DFT results

CuI (space group No. 216), tensile axis ∥ [111], all other σ_ij = 0 by r2SCAN → shortest Cu-I distance (among the unstrained crystal's neighbours, at the highest stress) 2.64 Å, longest Cu-I distance (among the unstrained crystal's neighbours, at the highest stress) 2.81 Å